At the transition-state theory on PBEsol level, a single Ru adatom at an A step (with a square microfacet), with Co in every third site of its edge, of Ru(0001) (remark: the same calculation in r2SCAN+rVV10 missed its lab check on barriers; functionals disagree on its spin; the added element's arrangement is assumed) shows a Γ_hop per path on the terrace at 25 °C of 7.4 s⁻¹, a Γ_hop per path on the terrace at 100 °C of 1600 s⁻¹, a Γ_hop per path on the terrace at 250 °C of 780000 s⁻¹ and a Γ_hop per path on the terrace at 400 °C of 2.4e+07 s⁻¹.

At the HSE06 on r2SCAN geometries level, an O atom (bonded to 1 In, 1 Ga and 1 Zn; 2.83 Å from the defect) at an O vacancy holding two H (charge 0; as two H on metals; the missing O was bonded to 1 In, 1 Ga and 1 Zn; nearest metals Zn at 1.8 Å, Ga at 2.1 Å, In at 2.6 Å, Ga at 3.1 Å and Ga at 3.2 Å) in a-InGaZnO (In:Ga:Zn = 1:2:1) (remark: such values missed their lab check; a learned potential made the glass) shows a C_Q (e²qQ/h) of ¹⁷O of 6.13 MHz.

At the PBEsol on HSE06 geometries level, an indium–zirconium defect pair (In_Hf–Zr_Hf) in monoclinic HfO2 (space group P21/c, no. 14) (charge 0, spin 1/2, about C1 symmetry, nucleus: O with 2 Hf at 2.07 to 2.11 Å, 1 O at 2.33 Å and 1 In at 2.49 Å, with the most spin) shows a Fermi contact hyperfine coupling a_iso of ¹⁷O of -26.6 MHz, an electron–nuclear dipolar coupling constant T for ¹⁷O (A∥ = A_iso + 2T) of -72.0 MHz, a ¹⁷O quadrupole coupling constant of -8.38 MHz and an atomic spin population (Voronoi partitioning) of 0.475 electrons.

At the r2SCAN level, a magnesium–tin defect pair (Mg_Ga–Sn_Ga) in wurtzite GaN (space group P63mc, no. 186) (charge state 0) (remark: such values missed their lab check) shows a N 1s initial-state CLS (binding-energy scale, perfect-crystal reference) of one atom at a distance of 1.2 Å from the defect centre of -0.22 eV, a N 1s initial-state CLS (binding-energy scale, perfect-crystal reference) of one atom at a distance of 2.1 Å from the defect centre of -0.62 eV, an initial-state chemical shift of the N 1s binding energy with respect to the defect-free host, averaged over 2 atoms located 2.6 Å from the center of the defect of 0.43 eV, an initial-state chemical shift of the N 1s binding energy with respect to the defect-free host, averaged over 2 atoms located 3.2 Å from the center of the defect of -0.85 eV, a N 1s initial-state CLS (binding-energy scale, perfect-crystal reference) of one atom at a distance of 3.5 Å from the defect centre of 0.43 eV and a N 1s initial-state CLS (binding-energy scale, perfect-crystal reference) of one atom at a distance of 4.5 Å from the defect centre of -0.06 eV.

According to transition-state theory with Eckart tunneling on PBE0-D3(BJ)//ωB97X-D3(BJ), the gas-phase ligand exchange W(CH3)6 + SiH2Cl2 → W(CH3)5Cl + SiH2ClCH3 (remark: not checked against measurements) has a log10 of the bimolecular rate constant in cm³/(molecule·s) at 100 °C (high-pressure limit) of -35.0, a log10 of the bimolecular rate constant in cm³/(molecule·s) at 200 °C (high-pressure limit) of -31.1, a log10 of the bimolecular rate constant in cm³/(molecule·s) at 300 °C (high-pressure limit) of -28.5 and a log10 of the bimolecular rate constant in cm³/(molecule·s) at 400 °C (high-pressure limit) of -26.6.

At the rev-vdW-DF2 level, the band of the N-H stretch of NH bonded to Hf and N (one mode per cell) at the reacting site after the step O-HfCl3* + Me2NNH2 → O-HfCl2(NHNMe2)* + HCl (earlier: HfCl4 binds at O-H and loses Cl as HCl) on Q³ α-cristobalite SiO2(101) surface (4.9 SiOH nm⁻²) (1.6 nm² surface cell) (remark: not checked against measurements; the product may have lower forms) shows an IR intensity per cell with the field normal to the surface of 2.1 km/mol.

According to r2SCAN with HSE06 band edges, interstitial Au in ferroelectric LiNbO3 (space group R3c) (in the growth that favours it most, with chemical potentials relative to the elements of 0 eV for Au) (remark: a lower state may be missing; an unsure finite-size correction; not checked against measurements) has a defect formation energy at the valence band maximum (q = +4) of -5.82 eV.

At the HSE06 level, Ga on Hf's site next to N on O's site in HfZrO4 (space group Pc) (polar orthorhombic phase, Hf and Zr in alternate (001) planes, charge -1, spin 1/2, on the O site with 2 Hf and 1 Zr at a mean 2.11 Å, about C1 symmetry, nucleus: Hf with 6 O at 2.03 to 2.29 Å and 1 N at 2.22 Å, 2.22 Å from the atom with the most spin) (remark: this charge is never the stable one; the isotropic part lacks core polarization) shows a Hf-177 isotropic HFCC of -20.0 MHz and a ¹⁷⁷Hf anisotropic hyperfine parameter b (A∥ = a + 2b) of -0.76 MHz.

At the optB88-vdW on rev-vdW-DF2 geometries level, an ordered monolayer of the carboxylic acid C19H38O2 (R-COOH → RCOO* + H*, R = octadecyl, H* on a surface anion) on bare α-Al2O3(1-102) (2.74 molecules per nm², 2 per cell) (remark: this kind of calculation missed its lab check; such changes were mostly too negative) shows a coating-induced work function change Δφ from the vacuum level shift under flat-band conditions of -1.07 eV.

According to r2SCAN+rVV10, the reaction Si-O + NH3 → Si-NH2 + H-O of one molecule with one Si-O bond in Y2Si2O7 glass (transition state for attack on a representative 1.67 Å Si–O bond, attacked Si coordinated by 4 O, leaving O by 2 Si at 123° to that bond) (remark: a learned potential made the glass; other bonds change too) has a Bader charge on the attacked Si atom of 3.18 e, a net atomic charge of the leaving O from Bader analysis of -1.58 e, a Bader effective charge of the N atom originating from the molecule of -1.52 e and a Bader charge of the transferred hydrogen of 0.47 e.

According to LAK on r2SCAN geometries, an O atom (bonded to 2 In and 2 Zn; 3.80 Å from the defect) at interstitial H (charge -1; as H on metal; nearest metals Zn at 1.6 Å, Zn at 1.7 Å, Ga at 2.5 Å, Zn at 2.5 Å and Ga at 3.0 Å) in a-InGaZnO (In:Ga:Zn = 2:1:3) (remark: such values missed their lab check; a learned potential made the glass; usually not the lowest form at this charge) has a C_Q (e²qQ/h) of ¹⁷O of -1.99 MHz.

At the HSE06 on r2SCAN geometries level, undissociated screw dislocation with interstitial Cl at its core, in Si (space group Fd-3m, no. 227) (Burgers vector 1/2⟨110⟩, line along ⟨110⟩, core structure: glide set, reconstructed with a double period, one defect per 15.4 Å of line) (remark: the same calculation in r2SCAN missed its lab check) shows a defect–dislocation binding energy at E_F = E_V + 0.22 eV, positive for attraction of 2.73 eV and a defect–dislocation binding energy at E_F = E_V + 0.95 eV, positive for attraction of 2.73 eV.